First-principles data

## ZB GaAs, H interstitial neighboring Se incorporated on the As sublattice, charge 0, C3v symmetry, local vibrational mode: the 2nd highest of 2, a bend or wag of H across its bond to Ga, 2-fold degenerate
RPBE at r2SCAN's lattice results
harmonic vibrational frequency (64-site supercell, single k-point): 692 1/cm

## low-cristobalite SiO$_2$(101) (single-silanol coverage: 4.9 nm⁻²), band of the Si-O stretch of OH bonded to Hf and Si (one mode per cell) at the reacting site after the step O-Hf(C5H5)(OH)2* + H2O → O-Hf(OH)3* + CpH (earlier: HfCp(NMe2)3 binds at O-H and loses NMe2 as HNMe2, then H2O replaces the grafted group's NMe2 with OH, releasing HNMe2 (twice)), 1.6 nm² cell
PBEsol results
remark: such values missed their lab check in r2SCAN+rVV10; the product may have lower forms
harmonic vibrational frequency: 885 1/cm

## Si(100)-(2×1) with the dangling bond of each dimer atom saturated by H, band of the Ir-Si stretch of Si bonded to Ir and three Si (mixed with the motion of the slab's own bonds; one mode per cell) at the reacting site after the step Si-H* + Ir(acac)3 → Si-Ir(acac)2* + Hacac, 1.2 nm² cell
rev-vdW-DF2 results
remark: the product may have lower forms; less sure, as it couples to atoms that were held
harmonic vibrational frequency: 401 1/cm

## zinc-blende ZnS(110) with 1 ML of H$_2$S (one per surface Zn), one-third dissociated into SH and H, band of the torsion of SH2 bonded to Zn (one mode per cell) at the reacting site after the step S-H* + MoO2Cl2 → S-MoO2Cl* + HCl, 1.2 nm² cell
rev-vdW-DF2 results
remark: the product may have lower forms; less sure, as it couples to atoms that were held
harmonic vibrational frequency: 315 1/cm

## bare molybdenum (110) substrate, band of the in-plane vibration of H bonded to three Mo (the lower in wavenumber of 2 such; one mode per cell) at the reacting site after the step NMe2* → MeN=CH2* + H* (earlier: NMe2 is adsorbed alone), 1.1 nm² cell
rev-vdW-DF2 results
remark: such values missed their lab check in r2SCAN+rVV10; the product may have lower forms
harmonic vibrational frequency: 714 1/cm

## hydroxylated monoclinic HfO2(-111), with 2.3 terminal OH and 2.3 bridging OH per nm², band of the Hf-O stretch of OH bonded to two Hf (the lower in wavenumber of 2 such; one mode per cell) at the reacting site after the step O-H* + HfBr4 → O-HfBr3* + HBr, 1.3 nm² cell
r2SCAN+rVV10 results
remark: such values missed their lab check in r2SCAN+rVV10; the product may have lower forms; less sure, as it couples to atoms that were held
harmonic vibrational frequency: 437 1/cm
harmonic band position after H → D exchange: 423 1/cm

## hydroxylated m-ZrO$_2$($\bar{1}$11) with 4.5 bridging OH/nm², band of the bend of OH bonded to Hf and Zr (mixed with the Hf-O stretch of O bonded to Hf and Zr; bend of OH bonded to Zr; the 2nd highest in wavenumber of 3 such; one mode per cell) at the reacting site after the step O-HfCl3* + H2O → O-HfCl2(OH)* + HCl (earlier: HfCl4 binds at O-H and loses Cl as HCl), 1.3 nm² cell
PBEsol results
remark: such values missed their lab check in r2SCAN+rVV10; the product may have lower forms
harmonic vibrational frequency: 722 1/cm

## bare GaN(10-10), band of the umbrella of CH3 bonded to N (mixed with the antisymmetric deformation of CH3 bonded to N; 7 modes per cell) at the reacting site after the step Hf(NMe2)4 → Hf(NMe2)3* + NMe2*, 1.0 nm² cell
PBEsol results
remark: the product may have lower forms
intensity-weighted band centre (harmonic): 1362 1/cm

## β-Si$_3$N$_4$(0001) surface terminated with 6.0 NH$_2$ and 6.0 NH per nm², band of the scissor of NH2 bonded to Hf and Si (2 modes per cell) at the reacting site after the step N-H* + N-HfCl3* → (N)2HfCl2* + HCl (earlier: HfCl4 binds at N-H and loses Cl as HCl), 1.5 nm² cell
PBEsol results
remark: such values missed their lab check in r2SCAN+rVV10; another conformer than in r2SCAN+rVV10; the product may have lower forms
intensity-weighted band centre (harmonic): 1483 1/cm

## cubic ZnTe, Te monovacancy neighboring N incorporated on the Te sublattice, charge +1, Cs symmetry, local vibrational mode: the 2nd highest of 6 found about its light atoms
RPBE at r2SCAN's lattice results
remark: the structure may be metastable in r2SCAN; further local modes may be missing
harmonic vibrational frequency (64-site supercell, single k-point): 507 1/cm

## O/W(110) (2×1), 0.5 ML in threefold hollow sites, band of the rock of CH3 bonded to N (mixed with the antisymmetric N-C stretch of CH3 bonded to N; the 3rd highest in wavenumber of 3 such; 2 modes per cell) at the reacting site after the step SiMe3(NMe2) → SiMe3* + NMe2*, 1.1 nm² cell
rev-vdW-DF2 results
remark: such values missed their lab check in r2SCAN+rVV10; the product may have lower forms
intensity-weighted band centre (harmonic): 1068 1/cm

## a-InGaZnO$_4$ with 6.9 surface OH sites per nm², band of the O-H stretch of hydrogen-bonded OH bonded to Ga and In (the lower in wavenumber of 2 such; one mode per cell) at the reacting site before the step O-H* + O-SiH2(NEt2)* → (O)2SiH2* + HNEt2 (earlier: SiH2(NEt2)2 binds at O-H and loses NEt2 as HNEt2), 1.2 nm² cell
PBEsol results
remark: such values missed their lab check in r2SCAN+rVV10; one small patch, and a learned potential made the glass
harmonic vibrational frequency: 2989 1/cm

## bare iridium (111) substrate, band of the C-H stretch of CH3 bonded to N (the higher in wavenumber of 2 such; 2 modes per cell) at the reacting site before the step SiMe3* → SiMe2* + Me* (earlier: SiMe3(NMe2) dissociates at its bond to NMe2), 1.0 nm² cell
PBEsol results
remark: such values missed their lab check in r2SCAN+rVV10
intensity-weighted band centre (harmonic): 2937 1/cm

## wurtzite ZnO (P6$_3$mc, No. 186), Cu incorporated on the Zn sublattice neighboring Al incorporated on the Zn sublattice, charge +1, Cs symmetry, local vibrational mode: the 3rd highest of 7, mainly a stretch of O-Al
HSE06 at r2SCAN's lattice results
remark: its lab check passed, but had no case like this
harmonic frequency: 693 1/cm

## zincblende InP (F$\bar{4}$3m, No. 216), Be incorporated on the In sublattice, charge -1, Td symmetry, local vibrational mode: the 2nd highest of 2, 3-fold degenerate, in a phonon gap
RPBE at r2SCAN's lattice results
remark: its lab check passed, but had no case like this
harmonic vibrational frequency (64-site supercell, single k-point): 240 1/cm

## α-quartz GeO$_2$, P incorporated on the Ge sublattice neighboring Hf incorporated on the Ge sublattice, charge +1, C1 symmetry, local vibrational mode: the highest of 9, mainly a stretch of O-P
HSE06 at r2SCAN's lattice results
remark: its lab check passed, but had no case like this
harmonic frequency: 1147 1/cm

## bixbyite In$_2$O$_3$ (Ia$\bar{3}$, No. 206), native O interstitial neighboring W incorporated on the In sublattice, charge +1, C1 symmetry, local vibrational mode: the 3rd highest of 5, mostly of atoms other than the defect's O
RPBE at r2SCAN's lattice results
remark: its lab check passed, but had no case like this
harmonic frequency: 679 1/cm

## bare ruthenium (0001) substrate, band of the C-C stretch of CH bonded to two C and Ru (mixed with the bend of CH bonded to two C and Ru; the 2nd highest in wavenumber of 4 such; one mode per cell) at the reacting site after the step C5H5* → C5H4* + H* (earlier: Cp is adsorbed alone), 1.0 nm² cell
PBEsol results
remark: such values missed their lab check in r2SCAN+rVV10; the product may have lower forms
harmonic vibrational frequency: 1061 1/cm

## bare Si$_{0.5}$Ge$_{0.5}$(001)-2×1, band of the Si-H stretch of SiH bonded to two Ge and Si (one mode per cell) at the reacting site after the step Si2H6(g) → Si2H5* + H* (at the two atoms of one dimer (bare Si and bare Si)), 2.5 nm² cell
r2SCAN+rVV10 results
remark: the product may have lower forms
harmonic vibrational frequency: 2154 1/cm
0→1 transition wavenumber (Morse oscillator estimate): 2074 1/cm
harmonic band position after H → D exchange: 1549 1/cm

## AlN(10$\bar{1}$0) with 1 ML NH$_2$ atop surface Al and 1 ML H atop surface N (one per site), band of the Al-N stretch of NH2 bonded to Al and Hf (mixed with the antisymmetric Al-N stretch of NH bonded to three Al; one mode per cell) at the reacting site after the step N-H* + HfCl4 → N-HfCl3* + HCl, 0.9 nm² cell
PBEsol results
remark: the product may have lower forms
harmonic vibrational frequency: 605 1/cm

## C (Fd-3m), Ge on C's site next to interstitial C, charge +1, C1 but nearly Cs symmetry, local vibrational mode: the 3rd highest of 3 found about its light atoms, mostly of atoms other than the defect's C
HSE06 at r2SCAN's lattice results
harmonic frequency: 1490 1/cm

## hydroxylated α-Al2O3(0001), with 15.3 bridging OH per nm², gain peak (mostly the C-C stretch of CH bonded to two C) in the infrared difference spectrum (after less before, reacting groups only, field normal to the surface, 20 cm-1 line width) of the step O-H* + SiPh(OMe)3 → O-SiPh(OMe)2* + MeOH, 1.4 nm² cell
r2SCAN+rVV10 results
remark: such values missed their lab check in r2SCAN+rVV10; the product may have lower forms
harmonic vibrational frequency: 1141 1/cm